First-principles data

Bi1 Pd5 Zn1 (space group P4/mmm), +2% biaxial strain in the (001) plane / DFT (LDA) (remark: doubtful) / N(E) within ~0.2 eV of E_F: 0.603 states/eV per atom
Co1 Ge4 Ni2 (space group C2/m) / optPBE-vdW / N(E) within ~0.2 eV of E_F: 0.381 states/eV per atom